DFT-PBEsol predicts that Cs2Al2P2S (C2/m) (-2% equibiaxial strain in (001)) has a V/N of 26.4 A^3/atom.

r²SCAN+rVV10 predicts that 1T-VSe2 (P-3m1) has a V/N of 20.5 A^3/atom.

GAM predicts that Zr2In (P63/mmc) has a bulk modulus B of 100 GPa.

r²SCAN+D4 gives Cd2In3GaO8 (R-3m) a ΔE_f of -1.77 eV/atom.

hybrid DFT (HSE06) predicts that TaRuFe4 (F-43m) has a V/N of 13.5 A^3/atom.

MACE-MPA-0 (machine-learned potential) predicts that RhCuAg3 (Cm) has a transverse elastic wave velocity in the polycrystal of 1.819 km/s and a Debye characteristic temperature from elastic data of 241.5 K.

TPSS gives CaLaPdZn (Amm2) (remark: doubtful: it includes the strain energy of another functional's geometry) a ΔE_f of -0.46 eV/atom.

hybrid DFT (HSE06) predicts that Li2Mg2SbBi (P4mm) has a cell length a of 4.526 Å, a lattice parameter c of 7.218 Å, a mass density of 4.416 g cm⁻³ and a ⟨d_NN⟩ of 2.846 Å.

optB88-vdW gives La2S2Te (P-3m1) a calculated bandgap energy of 1.76 eV.

DFT (r2SCAN) gives W2MoSi2C5 (P3m1) a near-Fermi-level density of states (DOS, window half-width ≈ 0.2 eV) of 0.381 states/eV per atom.

DFT (r2SCAN) predicts that Be3Hg2ZnS6 (P3m1) (-3.6% biaxial strain parallel to (0001), zero out-of-plane strain) (remark: without LO-TO splitting) has a highest phonon wavenumber at q = 0 (without LO–TO splitting) of 680 cm^-1.

DFT (r2SCAN) predicts that MgScZr (P3m1) has a room-temperature resistivity of 120.3 micro-ohm cm.

DFT (r2SCAN) gives Cs2Li4Br5Cl (I-42m) a ΔE_f of -1.96 eV/atom.

SOGGA predicts that Mo3Ru4Al (Cmmm) has a ΔE_f of -0.16 eV/atom.

GAM predicts that Mg2In2BrCl5 (I4/mmm) has an electron effective mass m* of 0.42 m_e.

DFT (r2SCAN) predicts that Hg4BeS4Te (Imm2) has a near-Fermi-level density of states (DOS, window half-width ≈ 0.2 eV) of 0.084 states/eV per atom.